Calculated properties

When the removal of one surface atom as AlF3(g) on HF-treated Al2O3(1-102) (alpha phase, bare before treatment, 4.1 molecules adsorbed per nm²) (surface area of 1.22 nm² per cell) is calculated with r2SCAN+rVV10 (remark: not checked against measurements; an upper bound), the removal energy of the most easily removed site found, with surface species providing any ligands is 6.65 eV.
When the etch step (*Ge)2(*SiH)Ge(OH) + H2O(g) + H2O(g) → (*Ge)(*SiH)Ge(OH)2 + *GeH + H2O(g) (H2O breaking the Ge-Ge back bond, with a second H2O as the proton's relay) on (100) surface of Si0.5Ge0.5 in the 2×1 reconstruction with one H at each end of every dimer (simulation cell of 1.22 nm²) is calculated with r2SCAN+rVV10 (remark: one random arrangement of the alloy), the Ge-O distance at the transition state (a bond that the reaction forms) is 1.88 Å, the O-H distance at the transition state (a bond that the reaction forms) is 1.07 Å, the Ge-H distance at the transition state (a bond that the reaction forms) is 1.82 Å, the transition-state O-H bond length, shorter of the two bonds broken is 1.23 Å, the O-H distance at the TS (longer of the two bonds cleaved) is 1.39 Å and the scissile Ge–Ge bond length in the transition-state geometry is 3.40 Å.
When a surface Si atom (bonded to F and 3 O, and to N of the adsorbate; 1.4 Å below the adsorbate-free surface's top heavy atom) beside intact adsorbed NH3 on amorphous SiO2 with a surface fluorine density of 4.1 nm⁻² (surface coverage 0.69 nm⁻²) is calculated with HSE06 ΔSCF on r2SCAN+rVV10 geometries (remark: its lab check passed, but had no case like this; one small patch, and a learned potential made the glass; the surface is metastable, as it has a lower form), the binding energy E_b of the silicon 2p3/2 level with respect to the vacuum level of the surface without adsorbates (calibrated to one measured line) is 109.75 eV and the Si 2p3/2 binding energy shift relative to the substrate peak is 0.18 eV.
When the cleavage of the Sn–O bond by HF in water for the Sn(OH)3-OSn(OH)3 cluster model of SnO2 (explicit solvation by 6 further H2O, 1 mol dm⁻³ etchant, mechanism in which the metal first coordinates the new ligand) is calculated with ωB97M-V/SMD//B3LYP-D4 (remark: this method missed its lab check; the change with temperature is unreliable; the vibrations don't confirm a saddle; the metal has fewer neighbors than in many solids, so may react far more easily than its film; the metal may hold too few waters; ωB97M-V's barriers on metals are below measured ones; forms with a further bridge, which can be much lower, were left out), the activation free energy at 80 °C (largest rise from the reactants or any earlier minimum) is 57.1 kJ/mol and the log10 of the pseudo-first-order Eyring rate constant per bond in s⁻¹ at 80 °C and 1 mol/L etchant is 4.4.
We ran HSE06 ΔSCF on r2SCAN+rVV10 geometries on a Cl atom (in Cl4Ta; bonded to Ta; accepting an H bond from O) of the adsorbed product of the step O-H* + TaCl5 → O-TaCl4* + HCl on hydroxylated monoclinic ZrO2(-111) surface (4.5 bridging OH/nm²) (surface coverage 0.75 nm⁻²) (remark: not checked against measurements; the product may have lower forms) and found that its core-level Cl 2p3/2 binding-energy shift relative to Cl bonded to Ta in gaseous TaCl5, a mean over 5 such atoms is -2.41 eV.
When a shorted metal-ferroelectric-metal structure of Pca2_1 Hf0.5Zr0.5O2(001) with Ta-terminated TaN(111) as top and bottom electrodes (8 cation planes thick, ordered alloy, rock-salt TaN strained to fit the film, abrupt single-domain model, polarization counted from cubic fluorite, with 1/2 F added for each outermost cation at its top interface) is calculated with PBEsol on r2SCAN+rVV10 geometries (remark: not checked against measurements; an electrode reconstructed; such voltages were far off in lab checks, mostly with the wrong sign), the V_bi at D = 0 (top electron barrier minus bottom) is -0.25 V.
We ran optB88-vdW on rev-vdW-DF2 geometries on an ordered monolayer of the carboxylic acid C8H8O2 (R-COOH → RCOO* + H*, R = benzyl, H* on a surface anion) on clean monoclinic HfO2(-111) (2.29 × 10¹⁴ molecules/cm², 1 per cell) (remark: not checked against measurements) and found that its energy of reaction per attached molecule starting from the unfunctionalised substrate and the gas (negative if downhill) is -3.39 eV.
When layered hexagonal (flat-constrained) AlN anion-doped with O on 6.25% of anion sites and charge-compensated by vacancies on 2.08% of cation sites (clamped to the wurtzite phase's (0001) plane at -2% biaxial strain, Al47N45O3 cell) is calculated with LDA (remark: not checked against measurements), the energy relative to the wz film is 537.8 meV per formula unit.
We ran PBEsol on HSE06 geometries on the Sc-vacancy pair (Sc_Al–V_N) in AlN (charge -1, spin 1, about Cs symmetry, nucleus: Al with 4 N at 1.89 to 1.90 Å, 4.84 Å from the atom with the most spin) and found that its ²⁷Al C_Q is 1.84 MHz and its local spin population from Voronoi analysis is 0.009 electrons.
We ran HSE06-D3(BJ)//r2SCAN+rVV10 on the etch reaction 1/2 Y2O3(s) + 3 Htfac(g) → Y(tfac)3(g) + 1.5 H2O(g) (tfac = trifluoroacetylacetonate) of bulk Y2O3 (space group Ia-3) (remark: only r2SCAN+rVV10 has a lab check's verdict) and found that its ΔE_overall per atom removed is -0.32 eV.
When an O atom (neighbours In at 2.13 Å (which has 5 O), In at 2.13 Å (5 O), In at 2.26 Å (6 O), In at 2.27 Å (6 O)) in In2O3 with an amorphous structure (defect-free, melt-quenched sample 5) is calculated with r2SCAN ΔSCF (remark: not checked against measurements; a learned potential made the glass), the O 1s BE shift vs. mean O BE of the defect-free film is 0.55 eV.
We ran GGA-PBEsol on the step running along the [1-10] direction on the (110) facet of MoSi2 (C11b structure, unreconstructed, one layer high, from the vicinal (3 3 -2) surface with terraces 11.7 Å wide, second lowest-energy edge termination in PBEsol at midway chemical potentials, whose least coordinated atom is Si with 5 neighbours, stoichiometric, mean over the Mo atoms with 8 neighbours within 3.13 Å) and found that its displacement u_⊥ from the bulk lattice site (normal to the vicinal plane, positive outwards) is -0.10 Å, its mean signed deviation of bond lengths from their bulk values is -1.1 % and its centre of the occupied d band (ε_d − E_F) is -2.37 eV.
When the reaction Al(CH3)2Cl* → Al(CH3)2* + Cl* on Al-terminated γ-TiAl(110) precovered with 17.5 Al per nm² (in-plane cell area 1.37 nm²) is calculated with harmonic transition-state theory on rev-vdW-DF2 (remark: this method missed its lab check on clean surfaces' barriers; may be too fast, as any rise to the separated fragments isn't counted), the log10 of the reactive uptake coefficient per gas-surface collision at T = 300 °C is 0.0.
When an O atom (bonded to 4 In; 2.85 Å from the defect) at an O vacancy (charge 0; the missing O was bonded to 4 In; nearest metals In at 1.5 Å, In at 2.2 Å, In at 2.2 Å, In at 2.5 Å and In at 3.7 Å) in a-InGaO (In:Ga = 3:1) is calculated with r²SCAN (remark: not checked against measurements; a learned potential made the glass; with the core hole its sign may differ), the O 1s BE shift (initial state only) vs. mean O BE of the defect-free film is 0.59 eV and the initial-state O 1s core-level binding energy shift relative to the same atom in the defect-free structure is 0.30 eV.
When oxidative attack of aqueous ClO⁻ on the Si–H bond of SiH3-H (multistep oxidation in 1 M etchant with 3 extra explicit solvent waters) is calculated with ωB97M-V/C-PCM//B3LYP-D4 (remark: this method missed its lab check), the Gibbs free energy of the reactant complex relative to the separated reactants at 25 °C is 39.8 kJ/mol, the Gibbs free energy change for forming the intermediate adduct from the separated reactants at 25 °C is 45.7 kJ/mol, the Gibbs energy of the second transition state relative to the separated reactants, H–O forms, Si–H breaks and O–Cl breaks, 25 °C is 90.4 kJ/mol and the product-complex free energy at 25 °C, referenced to the free reactants is -383.0 kJ/mol.
When interstitial Si in diamond cubic Si (space group Fd-3m) (net spin 1 μB at charge +1 and 0 μB at charge 0, in a metastable form at charge 0) is calculated with DD-r2SCAN (remark: one charge is never the lowest (negative U)), the mass-weighted atomic displacement between the relaxed +1 and 0 charge states is 3.83 amu^½ Å and the peak atomic displacement for the +1/0 charge-state pair is 0.67 Å.
When interstitial H (charge +1; 1.4 Å into the amorphous SiO2 from the interface at the Si face (0001) of 4H-SiC; nearest its centre are H at 0.0 Å, N at 1.0 Å and O at 1.9 Å) in a stack of nitrided SiO2 layer on the basal faces of 4H-SiC is calculated with PBEsol on HSE06 geometries (remark: atoms' shifts narrowly missed their lab check; one small model of the interface), the initial-state contribution to the defect-induced N 1s binding-energy shift of an atom 1.0 Å from the defect's center is 2.38 eV, the initial-state contribution to the defect-induced O 1s binding-energy shift of an atom 1.9 Å from the defect's center is 0.86 eV, the initial-state contribution to the defect-induced Si 2p binding-energy shift ΔE_B of an individual atom 2.4 Å from the defect center (algebraically 3rd highest of 3 distinct shifts at that distance) is 0.91 eV, the defect-induced ΔE_B(Si 2p) (initial state, one atom 2.4 Å from the defect center, 2nd highest of 3 distinct values there) is 0.98 eV, the initial-state Si 2p BE shift due to the defect for the atom with the highest of 3 distinct values 2.4 Å from its center is 1.05 eV and the initial-state contribution to the defect-induced C 1s binding-energy shift of an atom 2.7 Å from the defect's center is 0.61 eV.
When the C-Si pair (C_N–Si_N) in beta-Si3N4 (charge +1, spin 1/2, on the N site with 3 Si at a mean 1.73 Å and the N site with 3 Si at a mean 1.73 Å, about C1 symmetry, nucleus: N with 3 Si at 1.70 to 1.76 Å, 2.81 Å from the atom with the most spin) is calculated with HSE06 (remark: this charge is never the stable one), the ¹⁴N HFC principal value A_ii (lowest in magnitude) is 7.31 MHz, the ¹⁴N A-tensor eigenvalue of intermediate magnitude is 7.49 MHz, the largest-magnitude principal value of the ¹⁴N hyperfine tensor is 24.7 MHz and the core-polarization correction to the ¹⁴N Fermi-contact hyperfine coupling is -5.52 MHz.
We ran GGA-PBEsol on Ru diffusion along the Σ5 (310)[001] symmetric tilt grain boundary in fcc Ir (remark: the same calculation in r2SCAN missed its lab check) and found that its relative energy of substitutional Ru, referenced to the most stable Ru state there is 0.00 eV and its ΔE_int for Ru (interstitial or interstitialcy, relative to the most stable Ru state there) is 1.70 eV.
We ran r²SCAN on zirconium at the coincidence-lattice interface of molybdenum (110) with the tantalum-terminated (0001) face of WC-type TaN (Γ = 1/1.05 atoms/nm², 15:14 interface supercell, twisted by 0.4°, TaN lattice strained 1.4% and -0.7%) (remark: not checked against measurements; an idealized interface, with no sites tried inside the TaN) and found that its impurity segregation energy from substitutional solution in bulk molybdenum, energetically most favourable site (negative if bound) is 0.07 eV.
When the gas-phase ion-pair formation e⁻ + TeH(OtBu) → TeH⁻ + OtBu⁺ (rearranged) + e⁻ is calculated with r2SCAN-D4//ωB97X-D3(BJ) (remark: not checked against measurements), the thermochemical threshold E_th(0 K) is 5.86 eV.
We ran r2SCAN with a full core hole on an O atom (neighbours Zn at 1.86 Å (which has 3 O), Zn at 1.95 Å (4 O), Zn at 2.14 Å (4 O), In at 2.17 Å (5 O); 2.46 Å from the defect) at an O vacancy (charge +2; the missing O was bonded to 1 In and 3 Zn; nearest metals Zn at 2.0 Å, Zn at 2.2 Å, Zn at 2.5 Å, In at 2.6 Å and In at 3.3 Å) in a-InZnO (In:Zn = 1:5) (1 eV broadening, energies calibrated against the measured ZnO peak) (remark: such values missed their lab check; a learned potential made the glass) and found that its X-ray absorption onset E_onset at the O K edge (0.25 Mb criterion) is 531.73 eV, its O K-edge XAS intensity-weighted average energy (IWAE, 528–548 eV) is 538.54 eV, its X-ray absorption peak energy E_p (O K edge, 1st of 3 peaks) is 533.2 eV, its E_peak (O K-edge XAS, 2nd of 3 peaks) is 535.3 eV and its O K-edge XANES peak position (peak 3 of 3) is 538.1 eV.
We ran a mean-field microkinetic model on rev-vdW-DF2 (worse than guessing on published processes) on thermal ALD of Ru on Ru(10-15) from Ru(Me-amd)2(CO)2, then Si2H6 (doses: 10 Pa for 2 s then 100 Pa for 10 s, with 5 s purges, Me-amd: N,N'-dimethylacetamidinate) (remark: this model missed its lab check; every site acts as a step edge in the model; the precursor already loosens a ligand as it lands; the model has no sink for the precursor's carbon, so any that stays limits growth; saturation is unsure, as dense layers rebuild the surface; no growth of Ru, with solid Ru2Si3 favoured; that may be false, as this functional puts deposition too far uphill; not yet steady) and found that its net areal density of Ru atoms added per cycle at 400 °C is 0.027 atoms/nm².
When an O atom (bonded to 2 In and 1 Ga; 2.71 Å from the defect) at an O vacancy (charge 0; the missing O was bonded to 4 In; nearest metals In at 1.7 Å, In at 1.9 Å, In at 2.3 Å, In at 2.4 Å and Ga at 3.5 Å) in a-InGaO (In:Ga = 2:1) is calculated with r²SCAN (remark: not checked against measurements; a learned potential made the glass; it may ionize in a larger cell; with the core hole its sign may differ), the O 1s BE shift (initial state only) vs. mean O BE of the defect-free film is -0.37 eV and the initial-state O 1s core-level binding energy shift relative to the same atom in the defect-free structure is 0.12 eV.
We ran r2SCAN on HSE06 geometries on a substitutional Mo impurity at the Ti site in tetragonal SrTiO3 (charge +1, spin 1/2, about C1 symmetry, nucleus: O with 1 Mo at 1.86 Å, 1 Ti at 2.14 Å and 2 Sr at 2.69 to 2.73 Å, 1.86 Å from the atom with the most spin) (remark: some of the distortion may be the host's own) and found that its C_Q(¹⁷O) is 0.56 MHz and its local spin population from Voronoi analysis is -0.016 electrons.
We ran r²SCAN on vacancy-mediated K diffusion in Cu (space group Fm-3m) (substitutional on the Cu site, paired with V_Cu) and found that its q_Bader(K) at the transition state is 0.56 e, its K magnetic moment at the saddle point is 0 Bohr magnetons, its relaxation volume ΔV_rel at the transition state is 14.5 Å^3 and its shortest K–Cu separation in the transition-state geometry is 2.62 Å.
We ran LAK on r2SCAN geometries on In-site-doped InSb (F-43m) with 9.0×10²⁰ Be atoms per cm³ (6.25% of that sublattice) (neutral dopants in a periodic supercell, lattice constants fixed at the undoped r2SCAN+rVV10 values, without SOC) (remark: not checked against measurements) and found that its rigid-band E_V − E_F of the undoped host at the same hole density is 0.305 eV and its D(E_F) for rigid bands of the pure host at matched hole density is 4.9e+21 per eV per cm³.
We ran PBEsol ΔSCF on r2SCAN geometries on an Al atom (bonded to 1 O at 1.82 Å and 8 Ti at 2.70 to 3.16 Å; bonded to the added O; in the electrode's outer plane) at interstitial O (1.8 Å into the amorphous HfO2 from the electrode's outer plane) in a stack of Ti3AlC(001)/a-HfO2/Ti3AlC(001) MIM structure (remark: atoms' shifts narrowly missed their lab check; one small model of the interface; the stack's own moments are left out; the frozen core made Al's shifts 12% off in test molecules) and found that its Al 2p core-electron binding energy (CEBE) minus its mean inside the electrode without the defect is 0.47 eV, its Al 2p initial-state shift with respect to the average binding energy in the electrode interior of the defect-free stack is 0.36 eV and its final-state contribution to the Al 2p core-level shift relative to the mean line inside the electrode without the defect is 0.11 eV.
We ran HSE06 on interstitial H in BN (space group F-43m) (net spin 0 μB at charge +1 and 1 μB at charge 0) and found that its (0/+) charge transition level above the VBM is 3.92 eV and its (0/+) charge transition level below the CBM is 1.87 eV.
We ran BEEF-vdW on rev-vdW-DF2 geometries on an ordered monolayer of the carboxylic acid C9H18O2 (R-COOH → RCOO* + ½ H2, R = octyl) on bare Rh(111) (5.36 molecules per nm², 1 per cell) (remark: not checked against measurements) and found that its energy of reaction per attached molecule starting from the unfunctionalised substrate and the gas (negative if downhill) is -1.07 eV and its substrate work function before coating is 5.36 eV.
When a Ga atom (neighbours O at 1.86, 1.87, 1.91 and 2.19 Å; H at 1.66 Å; nearest metal Zn at 3.03 Å; 1.66 Å from the defect) at an O vacancy holding one H (charge -1; as H on metal; the missing O was bonded to 2 In and 1 Zn; nearest metals In at 1.8 Å, In at 1.9 Å, Zn at 2.2 Å, Ga at 2.8 Å and Ga at 3.0 Å) in amorphous InGaZnO4 is calculated with r2SCAN ΔSCF (remark: not checked against measurements; a learned potential made the glass; the structure isn't a minimum in HSE06; it may ionize in a larger cell; metals trap two of the electrons, and in HSE06 such forms are almost never as stable as charge +1; without the cell's charged background, about 0.2 eV higher per unit of positive charge), the Ga 2p BE shift vs. mean Ga BE of the defect-free film is -0.08 eV.
We ran r2SCAN+rVV10 on a single Sb adatom on the Mo(100) surface (remark: this method missed its lab check on barriers; the slab's magnetism may be an artefact) and found that its minimum activation energy for surface diffusion by hopping is 1.212 eV.